Task: estimate the LDA result for a neutral sulfur-on-ruthenium antisite defect in RuCu3S4 (I-42m, #121) (supercell of 32 atoms).
Answer: density of states within about 0.4 eV of the Fermi energy 0.470 states/eV per atom

Task: estimate the TM result for MgYPt2(110) (P4/mmm, #123) (d_slab = 9.8 Å).
Answer: density of states within about 0.2 eV of the Fermi energy 0.356 states/eV per atom